Simulation summary

crystal & space group & theory & calculated largest energy gap near the Fermi level [eV] & calculated electronic gap between occupied and empty levels [eV] \\
\hline
SnSi4C5 & No. 160 & DFT-HSE06 & 1.850 & 1.850 \\